According to HSE, tetragonal Ca4GeS5 in I4, #79 (remark: doubtful) has a CBM effective mass of 0.43 m_0.
According to GGA-PBEsol, monoclinic K3BAs2 in C2/c, #15 has a static k value of 10.
At the r2SCAN+rVV10 level, ottemannite Sn2S3 in Pnma (-1.5% biaxial strain in the (001) plane, other dimensions held) shows a lowest zone-center optical phonon frequency (negative if imaginary) of 36.43 cm^-1.
At the DFT-LDA level, SiC in P-6m2 (at 3 GPa) shows a calculated lowest direct band-gap energy E_dir of 1.649 eV. Measurements on SiC (cubic, F-43m) at ambient pressure find a smallest direct gap of 6.0 eV (300 K).
According to LAK, tetragonal AuCa2SrN in P4/mmm, #123 has an E_f of -0.8 eV/atom.
At the GGA-PBEsol level, BaRh2Sb in R-3m shows a C13 of 30.76 GPa, a C33 of 90.53 GPa, a C44 of 11.80 GPa, a direction-averaged ω_p of 3.596 eV, an unscreened plasma energy in the basal plane of 4.221 eV and an unscreened plasma frequency along c of 1.781 eV.
According to r2SCAN+rVV10, trigonal GeAs4STe6 in P-3m1, #164 has a hole effective mass (harmonic mean over directions) of 0.236 m_0.
According to HSE, orthorhombic Pb4SnS2Se3 in Imm2, #44 (remark: doubtful) has a CBM effective mass of 0.14 m_0.
At the MACE-MPA-0 (machine-learned potential) level, trigonal BiSrKI6 in P312, #149 shows an E_f of -1.3 eV/atom.
According to HSE, Li2ScMnSe4 in P2/m has an electronic density of states near the Fermi level (within about 0.4 eV) of 0.177 states/eV per atom, a spin polarization near E_F of 92.02 % and a max. atomic spin moment m_s of 4.285 μB.
According to EV93, rhombohedral AgSr2O2I in R-3m, #166 (remark: doubtful) has a hole effective mass (harmonic mean over directions) of 5.928 m_0.
At the r2SCAN+rVV10 level, Hf2TiC3 in I4/mmm (remark: doubtful: it includes the strain energy of another functional's geometry) shows an E_f of -1.1 eV/atom.
At the r²SCAN level, tetragonal NbTaAu5AgS8 in P-4m2, #115 (remark: doubtful) shows an average high-frequency dielectric constant of 6.261 and a direction-averaged n(0) of 2.502.
At the MACE-MPA-0 (machine-learned potential) level, orthorhombic GaPd3Ba2 in Pmm2, #25 shows an E_f of -0.6 eV/atom.
According to r²SCAN, tetragonal Sc4PS4 in I4/m, #87 has a ρ of 3.149 g cm⁻³, a ⟨d_NN⟩ of 2.556 Å, an a-axis length of 8.274 Å, a lattice parameter c of 5.223 Å and a ⟨d_NN⟩ (P site, 4-fold coordination) of 2.534 Å.
According to r²SCAN, tetragonal InSc2YN4 in I-4m2, #119 (-0.8% biaxial strain in the (001) plane) has an a-axis length of 4.625 Å, a lattice parameter c of 9.346 Å, a ρ of 5.810 g cm⁻³, a ⟨d_NN⟩ of 2.261 Å, a minimum first-shell coordination distance d_min of Y of 2.315 Å and a longest Y bond length in the first coordination shell of 2.416 Å.
At the GGA-PBEsol level, tetragonal Cu2PtMn in I4/mmm, #139 (remark: without LO-TO splitting) shows a highest optical phonon frequency at Γ of 246 cm^-1.
According to HSE, rhombohedral GaBiF6 in R-3, #148 (+0.5% biaxial strain in the (11-20) plane) has a lowest zone-center optical phonon frequency (negative if imaginary) of 70.12 cm^-1.
According to GGA-PBEsol, Sc4Zr2ZnGaC2 in I4/mmm has an E_f of -0.6 eV/atom.
According to r²SCAN, monoclinic Al5GaP5As in Cm, #8 (-2% biaxial strain in the (001) plane) has an energy difference ΔE with respect to the unstrained lattice of 9.996 meV/atom and an average in-plane normal stress (+ tensile, − compressive) of -3.896 GPa.
At the WC level, tetragonal GaInZnTe4 in I-4, #82 shows an E_f of -0.3 eV/atom.
According to r²SCAN, cubic NiCuP in F-43m, #216 has a bulk modulus K of 162 GPa.
At the HSE level, tetragonal TiTaSi in I4/mmm, #139 shows an E_f of -0.6 eV/atom.
According to rVV10, trigonal Hf3S3Se2Te in P3m1, #156 has an E_f of -1.4 eV/atom.
According to GGA-PBEsol, tetragonal AlCu3S4 in I-42m, #121 has a volume of 18 Å3/atom.
According to r²SCAN, monoclinic ordered Cd0.5Hg0.5S in C2, #5 (-1.2% biaxial strain in the (010) plane) has a volume of 22 Å3/atom.
According to r²SCAN, orthorhombic ordered LaZn2Al0.5Ga1.5 in C222, #21 (remark: doubtful) has an electronic density of states near the Fermi level (within about 0.2 eV) of 0.330 states/eV per atom.
At the AM05 level, tetragonal ordered Mg0.5Cd0.5 in P4/mmm, #123 (on the lattice of PdCd) shows an out-of-plane (c-axis) ρλ product of 7.605 10⁻¹⁶ Ω m².
According to r2SCAN+D3(BJ), In2Ga4Te3SSe2 in Cm has a hole effective mass (harmonic mean over directions) of 0.762 m_0, a highest phonon frequency at q = 0 for the cell used in the calculation of 299.3 cm^-1 and an enthalpy of mixing ΔH_mix from the Cm end members InGa2Te2Se and InGa2S2Se of 17.29 meV/atom.
At the EAM (force field) level, rhombohedral Pb3Mg2 in R-3m, #166 (+1.2% shear strain between [0001] and [11-20]) (remark: doubtful: it relaxed to a cell whose proportions differ from the given one's by over 8%) shows an energy difference ΔE with respect to the unstrained lattice of 0.143 meV/atom and a τ of 0.141 GPa.
According to r²SCAN, monoclinic ordered Cd0.25Zn0.75S0.25Se0.75 in Cm, #8 has a hole effective mass (harmonic mean over directions) of 0.324 m_0.
According to DD-r2SCANH, orthorhombic AlMnF5 in Immm, #71 (+1.6% biaxial strain in the (100) plane) has a max. atomic spin moment m_s of 4.503 μB. Experimentally, unstrained AlMnF5 (phase not stated) has an ordered moment of 4.05 μB (for Mn, 1.2 K).